Calculated properties

According to RS-DDH+SOC, RbKHfCl6 (space group I-4, #82) has a calculated smallest direct gap of 7.125 eV.